- Co3Al2 (space group No. 123), under biaxial strain of +1.5% in the (001) plane, other dimensions fixed: GGA-PBEsol average nearest-neighbor distance 2.454 angstrom, shortest bond length from Al to its first coordination sphere 2.463 angstrom, maximum distance from Al to its first-shell neighbors 2.473 angstrom
- V5Te2 (space group No. 139), with the lattice vectors of Ta5Te2: r²SCAN+D3(BJ) average nearest-neighbor distance 2.585 angstrom, mean radius of the first coordination shell around the vanadium site 2.937 angstrom
- UAuCu4 (space group No. 216), uniaxial ε_[001] = +2.4%, ε⊥ = 0: GGA-PBEsol (remark: not the ground state) average nearest-neighbor distance 2.605 angstrom, shortest bond length from U to its first coordination sphere 2.918 angstrom, maximum distance from U to its first-shell neighbors 3.060 angstrom
- SrMnCl4 (space group No. 10), with the lattice vectors of CaMnCl4: r²SCAN+rVV10 average nearest-neighbor distance 2.581 angstrom, mean Sr-site bond distance (CN = 6) 2.815 angstrom
- Y9In3O2 (space group No. 164), applied [11-20]–[1-100] shear of +1.8%: r²SCAN average nearest-neighbor distance 2.607 angstrom, shortest bond length from Y to its first coordination sphere 2.356 angstrom, maximum distance from Y to its first-shell neighbors 2.434 angstrom
- Sn2As2Se5 (space group No. 164), applied [1-100]–[0001] shear of +3%: HSE06+D3 average nearest-neighbor distance 2.723 angstrom, shortest bond length from Sn to its first coordination sphere 2.899 angstrom, maximum distance from Sn to its first-shell neighbors 2.959 angstrom
- MnHgBr2 (space group No. 12), with the lattice vectors of MnHgCl2: GGA-PBEsol average nearest-neighbor distance 2.846 angstrom, mean Br-site bond distance (CN = 3) 2.609 angstrom
- Ag3AsSe3 (space group No. 161), under biaxial strain of +1.5% in the (0001) plane, other dimensions fixed: r²SCAN average nearest-neighbor distance 2.496 angstrom, shortest bond length from Ag to its first coordination sphere 2.572 angstrom, maximum distance from Ag to its first-shell neighbors 2.841 angstrom
- YLuN2 (space group No. 164), under biaxial strain of +2.4% in the (0001) plane, other dimensions fixed: HSE average nearest-neighbor distance 2.449 angstrom, shortest bond length from Y to its first coordination sphere 2.462 angstrom, maximum distance from Y to its first-shell neighbors 2.464 angstrom
- Sn3AsO4F3 (space group No. 1), with the lattice vectors of Ge3AsO4F3: GGA-PBEsol average nearest-neighbor distance 1.925 angstrom, mean Sn-site bond distance (CN = 3) 2.176 angstrom
- Sr3NiN2O (space group No. 123), under biaxial strain of +1.5% in the (001) plane, other dimensions fixed: r²SCAN average nearest-neighbor distance 2.214 angstrom, shortest bond length from N to its first coordination sphere 1.751 angstrom, maximum distance from N to its first-shell neighbors 1.751 angstrom
- beryllium oxide (space group No. 136), uniaxial ε_[100] = -3%, ε⊥ = 0: HSE average nearest-neighbor distance 1.601 angstrom, shortest bond length from O to its first coordination sphere 1.601 angstrom, maximum distance from O to its first-shell neighbors 1.654 angstrom
- CsK2AsO4 (space group No. 121), uniaxial ε_[110] = +1%, ε⊥ = 0: HSE average nearest-neighbor distance 2.138 angstrom, shortest bond length from Cs to its first coordination sphere 3.274 angstrom, maximum distance from Cs to its first-shell neighbors 3.368 angstrom
- Ni2PtAl3 (space group No. 65), with the lattice vectors of Ru2PtAl3: r²SCAN average nearest-neighbor distance 2.559 angstrom, mean Ni-site bond distance (CN = 14) 2.762 angstrom
- Cr2In2C (space group No. 194), with the lattice vectors of Mo2In2C: GGA-PBEsol average nearest-neighbor distance 2.403 angstrom, mean Cr-site bond distance (CN = 3) 2.026 angstrom
- CoPdPt (space group No. 44), with the lattice vectors of CoPdNi: GGA-PBEsol average nearest-neighbor distance 2.521 angstrom, mean Pt-site bond distance (CN = 12) 2.568 angstrom
- Co3Pt3Cu (space group No. 8), applied [001]–[010] shear of +6.75%: GGA-PBEsol average nearest-neighbor distance 2.507 angstrom, shortest bond length from Cu to its first coordination sphere 2.513 angstrom, maximum distance from Cu to its first-shell neighbors 2.738 angstrom
- hafnium oxide (space group No. 225), with the lattice vectors of AmO2: GGA-PBEsol average nearest-neighbor distance 2.307 angstrom, mean Hf-site bond distance (CN = 8) 2.307 angstrom
- Ag2FeSiS4 (space group Pc), spins up-up-down-down: GGA-PBEsol average nearest-neighbor distance 2.244 angstrom
- ordered TiS1.25Te0.75 (space group No. 156), with the lattice vectors of Sn4S5Te3: r²SCAN+D3(BJ) average nearest-neighbor distance 2.603 angstrom, mean Ti-site bond distance (CN = 6) 2.621 angstrom
- hexagonal delafossite ScCuO2, applied [1-100]–[11-20] shear of +1.2%: HSE average nearest-neighbor distance 1.906 angstrom, shortest bond length from Cu to its first coordination sphere 1.837 angstrom, maximum distance from Cu to its first-shell neighbors 1.837 angstrom
- Y2Cu4Bi5 (space group No. 139), with the lattice vectors of Y2Cu4Sb5: r²SCAN average nearest-neighbor distance 2.806 angstrom, mean radius of the first coordination shell around the bismuth site 2.915 angstrom
- CsRb2AsO4 (space group No. 121), with the lattice vectors of CsK2AsO4: HSE average nearest-neighbor distance 2.129 angstrom, mean Rb-site bond distance (CN = 4) 2.646 angstrom
- Mn2CuAu3 (space group No. 65), applied [001]–[100] shear of +1.2%: GGA-PBEsol average nearest-neighbor distance 2.719 angstrom, shortest bond length from Cu to its first coordination sphere 2.719 angstrom, maximum distance from Cu to its first-shell neighbors 2.879 angstrom